DFT results

Crystal, Case, Theory, Remark, "Bulk-to-segregation-site energy difference for the solute, substitutional in bulk TiSi2 as reference (negative = exothermic segregation) [eV]"
Mo on the Ti site at the (131) twin boundary in C54 TiSi2, "one solute atom per 0.73 nm², substituted for Ti lying 1.0 Å from the boundary plane, a and c taken as the shortest and longest axes", r2SCAN, not checked against measurements, 0.24
substitutional Ni on a Si site at the C54 TiSi2(001)/bilayer graphene coincidence interface, "substituting for Si 3.7 Å from the interface plane, one solute atom per 0.59 nm², matched at 1:4 surface cells, rotated by 0.1°, graphene strained by -2.8% and -3.4%, with a the shortest axis and c the longest", r²SCAN+rVV10, "not checked against measurements; an idealized interface, with no sites tried inside the graphene", -0.82